Calculated properties

| Compound | Space group | Method | Result |
|---|---|---|---|
| Li2AuIn | F-43m | DFT-r2SCAN | unscreened Drude ħω_p 7.57 eV; lowest plasmon energy 3.08 eV; width of the transparency window above the plasmon 0.00 eV; plasmonic FOM (−Re ε/Im ε) at 633 nm 4.4; total solar absorptance of an opaque surface 17 %; T_vis of a 10 nm film 61 % |
| AgI2 | P-1 | DFT-HSE06 | calculated E_gap 1.50 eV |
| BiIrS2 | R-3m | DFT-r2SCAN | volume-normalized absorption cross section of a small nanosphere in water (400–700 nm) 14 μm²/μm³; volume-normalized absorption cross section of a small nanosphere in water (700–1350 nm) 8.9 μm²/μm³ |
| Zn3BeO4 | Pmn21 | DFT-r2SCAN | G 60.4 GPa; modulus of elasticity in tension 162 GPa; ν 0.34; mass per unit volume 5.41 g/cc; inverse volume compressibility 165 GPa; AU 0.11 |
| KNaNpBr6 | P-31c | r2SCAN+U | saturation magnetic polarisation Js 0.10 T |
| TiNi9Ge2 | P4/mmm | DFT-r2SCAN | unscreened Drude ħω_p 2.08 eV; minimum unscreened plasma energy over polarizations 1.99 eV; lowest plasmon energy 17.35 eV; plasmonic FOM (−Re ε/Im ε) at 633 nm 0.38; total solar absorptance of an opaque surface 35 %; T_vis of a 10 nm film 17 % |
| Ti10GaSb5 | I422 | DFT-r2SCAN | Ti 3d partial density of states at the Fermi level per eV per Ti atom 1.27; Ga 4s partial density of states at the Fermi level per eV per Ga atom 0.004; Ga 4p partial density of states at the Fermi level per eV per Ga atom 0.12; Sb 5s partial density of states at the Fermi level per eV per Sb atom 0.007; Sb 5p partial density of states at the Fermi level per eV per Sb atom 0.064 |
| Ra4LuMn3O12 | R-3m | r2SCAN+U | average QTAIM charge of Ra 1.65 e; average QTAIM charge of Lu 2.19 e; average QTAIM charge of Mn 1.97 e; average QTAIM charge of O -1.22 e |
| HfZr2Ni4Si4 | Immm | DFT-r2SCAN | average QTAIM charge of Hf 1.56 e; average QTAIM charge of Zr 1.64 e; average QTAIM charge of Ni -0.59 e; average QTAIM charge of Si -0.62 e |
| V2RuC | R-3m | DFT-r2SCAN | Vzz(V) -0.37 ×10²¹ V/m²; V quadrupolar asymmetry parameter ηQ 0.00; magnitude of the V quadrupole coupling constant 0.460 MHz; highest pure quadrupole resonance frequency of vanadium 0.099 MHz; Vzz(Ru) -3.62 ×10²¹ V/m²; Ru quadrupolar asymmetry parameter ηQ 0.00 |
| TiP2O7 (titanium diphosphate) | P21/c | DFT-r2SCAN | atomic volume 13.4 Å3/atom |
| Sr3LaMn2W2O12 | P21 | r2SCAN+U | me* (DOS) 1.8 m_e; Nc at 300 K 6.1e+19 per cm³; energy separation to the next conduction band of the same spin 0.27 eV; hole effective mass mp* 3.6 m_e; hole density-of-states effective mass 3.7 m_e; effective density of states in the valence band at 300 K 1.8e+20 per cm³ |
| Ni3PtSi4 | Pm | DFT-r2SCAN | mean imaginary part of the interband dielectric function from 800 to 2500 nm 18 |
| CsKPbCl4 | I4mm | r2SCAN+rVV10 shifted to the HSE06 gap | photon energy hν at the 1 per micron onset of direct absorption 3.46 eV; calculated blueshift of the absorption onset from the bandgap 0.00 eV; photon energy hν at the 10 per micron onset of direct absorption 3.76 eV; α at 589 nm (direct transitions only) 0.00 per μm; limiting efficiency of a 0.5-micrometre-thick solar cell based on the direct absorption spectrum 1.4 % |
| BaCa2Zn2Sn2 | R-3m | DFT-r2SCAN | Vzz(Sn) -12.3 ×10²¹ V/m²; Sn quadrupolar asymmetry parameter ηQ 0.00 |
| Ca2Co2RhIr2B4 | Fmmm | DFT-r2SCAN | volume-normalized absorption cross section of a small nanosphere in water (400–700 nm) 18 μm²/μm³; volume-normalized absorption cross section of a small nanosphere in water (700–1350 nm) 6.0 μm²/μm³ |
| Y4In5 | P63/mcm | DFT-r2SCAN | Drude plasma frequency 2.66 eV; root-mean-square Fermi velocity 3.21 ×10⁵ m/s; ρ0λ product 25.9 ×10⁻¹⁶ Ω m²; minimum plasma frequency 2.24 eV; ωp,max 3.35 eV; ρ × λ (best axis) 18.1 ×10⁻¹⁶ Ω m² |
| C10H6Br2Cl4CuN2 | C2/c | r2SCAN+rVV10 | Cu 3d PDOS per atom integrated over occupied states 9.3; VBM-referenced center of mass of the occupied Cu 3d partial DOS -2.10 eV; C 2p PDOS per atom integrated over occupied states 2.7; VBM-referenced center of mass of the occupied C 2p partial DOS -5.40 eV; N 2p PDOS per atom integrated over occupied states 3.5; VBM-referenced center of mass of the occupied N 2p partial DOS -5.30 eV |
| TaNb2Zn | P4/mmm | DFT-r2SCAN | atomic volume 17.0 Å3/atom |
| Ca[B(OH)4]2 | P-1 | r2SCAN+rVV10 | Vzz(Ca) -1.13 ×10²¹ V/m²; Ca quadrupolar asymmetry parameter ηQ 0.51; magnitude of the Ca quadrupole coupling constant 1.12 MHz; highest pure quadrupole resonance frequency of calcium 0.233 MHz |
| TiRu6Ga5 | Cmmm | DFT-r2SCAN | Ti 3d partial density of states at the Fermi level per eV per Ti atom 0.29; Ru 4d partial density of states at the Fermi level per eV per Ru atom 1.31; Ga 4s partial density of states at the Fermi level per eV per Ga atom 0.019; Ga 4p partial density of states at the Fermi level per eV per Ga atom 0.15 |
| Li7SbO6 | P1 | DFT-r2SCAN | enthalpy of formation -2.02 eV per atom |
| Hf3Nb2In3 | Immm | DFT-r2SCAN | Vzz(Nb) -2.44 ×10²¹ V/m²; Nb quadrupolar asymmetry parameter ηQ 0.87; magnitude of the Nb quadrupole coupling constant 18.9 MHz; highest pure quadrupole resonance frequency of niobium 2.94 MHz |
| C17H17NO4Zn | C2 | r2SCAN+rVV10 | bulk/shear modulus ratio 2.50; longitudinal elastic wave velocity (vl) 3.45 km s⁻¹; speed of sound (transverse waves) 1.76 km s⁻¹; vm 1.98 km s⁻¹; Debye temp. 277 K; minimum lattice thermal conductivity 0.86 W m⁻¹ K⁻¹ |